{"formula": "wurtzite Al0.75Sc0.25N with Mg on 8.33% of the cation sites and Si on 8.33% of the cation sites", "case": "stress-free, one quasi-random Al28Sc12Si4Mg4N48 cell, lowest unconstrained path found for polarization reversal in 48 formula units", "xc": "LDA", "remark": "not checked against measurements", "polarization switching barrier [meV per formula unit]": 61.2}
{"formula": "α-cristobalite SiO2(101) surface with 4.9 single silanol groups/nm²", "case": "reaction Si-O-H* + GaMe3 → Si-O-GaMe2* + CH4 (next cycle's ligand exchange; following O-H* + SiCl4 → O-SiCl3* + HCl and then O-SiCl3* + H2O → O-SiCl2(OH)* + HCl and then O-SiCl2(OH)* + H2O → O-SiCl(OH)2* + HCl and then O-SiCl(OH)2* + H2O → O-Si(OH)3* + HCl; the grafted Si is bonded to one O of the surface), slab area 1.63 nm² per cell", "xc": "r2SCAN+rVV10", "remark": "not checked against measurements", "adsorption energy prior to reaction (negative values indicate binding) [eV]": -0.85, "E_rxn (non-interacting reactants to non-interacting products) [eV]": -1.46, "net energy change from isolated reactants to isolated products at the most favorable site examined [eV]": -1.78, "reaction energy from isolated reactants to adsorbed products (before desorption) [eV]": -1.62, "E_des of the gas-phase product [eV]": 0.15}
{"formula": "bare (100) surface of ZrN", "case": "ordered monolayer of the phosphonic acid C8H19O3P (R-PO(OH)2 → RPO3H* + ½ H2, R = octyl), grafting density 4.77 molecules/nm², 1 per simulation cell", "xc": "optB88-vdW on rev-vdW-DF2 geometries", "remark": "this kind of calculation missed its lab check; such changes were mostly too negative; noisy by about 0.05 eV", "WF shift vs. uncoated substrate [eV]": 0.23}
{"formula": "wz-Al0.75Sc0.25N:Ca,Zr with 8.33% Ca and 8.33% Zr as percentages of all cation sites", "case": "zero stress, single Al28Sc12Zr4Ca4N48 SQS, homogeneous polarization switching via the nonpolar h-BN-like phase", "xc": "r2SCAN+rVV10", "transition-state cell volume normalized per cation site [Å3]": 23.19, "transition-state c/a ratio": 1.270, "computed band gap (at the transition state) [eV]": 1.71}
{"formula": "non-crystalline In–Ga–Zn oxide with [In]:[Ga]:[Zn] = 3:2:1", "case": "Zn atom (with a share of the trapped electrons; neighbours O at 1.96, 2.06 and 2.16 Å; nearest metal Ga at 2.33 Å; 1.83 Å from the defect) at an O vacancy holding one H (charge -1; as H on metal; the missing O was bonded to 1 In, 1 Ga and 2 Zn; nearest metals Ga at 1.8 Å, Zn at 1.8 Å, In at 2.4 Å, Zn at 2.4 Å and Ga at 2.6 Å)", "xc": "r²SCAN", "remark": "such values missed their lab check; a learned potential made the glass; it may ionize in a larger cell; metals trap two of the electrons, and in HSE06 such forms are almost never as stable as charge +1; the sign means little, as η is near 1", "C_Q(⁶⁷Zn) [MHz]": -26.1, "asymmetry η_Q of the quadrupole coupling tensor": 0.97}
{"formula": "cubic yttria", "case": "calcium–nitrogen complex (CaY–NO), charge +2, spin 1, on the Y site with 6 O at a mean 2.28 Å, about C1 symmetry, nucleus: N with 1 O at 1.26 Å, 1 Ca at 2.45 Å and 2 Y at 2.67 to 2.70 Å, part of the defect and with the most spin", "xc": "HSE06", "¹⁴N A-tensor eigenvalue of smallest magnitude [MHz]": -17.2, "intermediate-magnitude principal value of the ¹⁴N hyperfine tensor [MHz]": 37.8, "largest-magnitude principal component of the nitrogen-14 hyperfine interaction [MHz]": 38.1, "core polarisation term of the ¹⁴N isotropic HFCC [MHz]": -35.1}
{"formula": "a shorted capacitor of wurtzite Al0.67Sc0.33N (0001) between Ti-ended TiN(111) electrodes", "case": "8 cation planes thick, ordered alloy with zigzag chains of the rarer cation, rock-salt TiN strained to fit the film, abrupt single-domain model, with 1 N removed and 1 O added for each outermost cation at its top interface, at the top electrode", "xc": "r2SCAN+rVV10", "remark": "this method missed its lab check; the electrode is strained by up to 5.6%; a band edge is near the Fermi level in r2SCAN+rVV10, so carriers may spill into the film; includes any change in the interface's bonding", "ΔΦ_B for electrons (P away from electrode − P toward electrode) [eV]": 1.03, "effective screening length of the metal–ferroelectric interface [Å]": 0.043}
{"formula": "•N≡Ga2Al dangling bond with an added F, near the interface of Si3N4 on polar-face Al0.25Ga0.75N", "case": "1.0 Å from the Si3N4/N-face Al0.25Ga0.75N(000-1) interface (interface 2), on the Al0.25Ga0.75N side", "xc": "r²SCAN", "remark": "one site in one model; the defect moves or rebonds away from this site; the site was built around H, so may be tight; a lower structure may be missing; the passivant doesn't stay bonded at the defect; its depth differs with its charge; not checked against measurements", "energy change upon passivation, with atoms supplied by or released as F2 molecules and the Fermi energy at the center of the Al0.25Ga0.75N bandgap (negative when exothermic) [eV]": -2.86, "passivation energy E_pass (HF in, 1/2 H2 out, negative = exothermic) at midgap Fermi level of Al0.25Ga0.75N [eV]": -0.05}
{"formula": "interstitial O in amorphous In-Ga oxide (In:Ga = 1:1)", "case": "mean over sites", "xc": "HISS", "remark": "a learned potential made the glass; not checked against measurements; it may sooner change its charge at some sites; a lower hop is often missed", "lowest single-hop barrier (charge -2, the spare oxide ion moves on) [eV]": 0.98}
{"formula": "a-Ga-Zn-O (cation ratio Ga:Zn = 2:1)", "case": "O atom (bonded to 2 Ga and 1 Zn at 1.81 to 1.95 Å), sample 4, generated by quenching, no defect introduced", "xc": "LAK on r2SCAN geometries", "remark": "such values missed their lab check; a learned potential made the glass", "¹⁷O C_Q [MHz]": 5.92}
{"formula": "dititanium nitride", "sg": "P4_2/mnm, no. 136", "case": "Cl trapped at a vacancy of N, Cl coordinated by 6 Ti, vacancy formation energy included, Cl from HCl releasing H2, removed N referenced to elemental N", "xc": "RPBE on rescaled r2SCAN geometries", "remark": "not checked against measurements", "solution energy without ZPE correction [eV]": 4.91, "impurity solution energy after r2SCAN zero-point correction [eV]": 4.94}
{"formula": "4H-silicon carbide", "sg": "P6_3mc, no. 186", "case": "carbon–hydrogen complex (C_i–H_i), total magnetic moment 0 μB for q = +1 and 1 μB for q = 0", "xc": "HISS + one-dimensional multiphonon theory with HSE06 coupling", "remark": "other routes probably dominate; such values missed their lab check badly, and real capture can be far faster", "electron trapping cross-section at 300 K, direct multiphonon mechanism, trap charge +1 before capture [cm²]": 2.2e-21}